Simulation summary

diamond cubic silicon (Fd-3m, #227), (Zn_Si + C_Si) complex, charge 0, spin 1, about C3v symmetry, nucleus: Si with 4 Si at 2.35 to 2.37 Å, 2.35 Å from the atom with the most spin, mean of 3 alike
functional: HSE06
remark: the isotropic part lacks core polarization
isotropic hyperfine constant a(²⁹Si): 4.06 MHz
silicon-29 dipolar hyperfine coupling constant (A∥ − A_iso)/2: -0.59 MHz

alpha-quartz silica, Al_Si defect, charge 0, spin 1/2, about C1 symmetry, nucleus: Si with 4 O at 1.60 to 1.62 Å, 3.99 Å from the atom with the most spin
functional: HSE06
remark: HSE06, which gave the structure, may spread the hole too far; the isotropic part lacks core polarization
isotropic hyperfine constant a(²⁹Si): 6.95 MHz
silicon-29 dipolar hyperfine coupling constant (A∥ − A_iso)/2: -0.65 MHz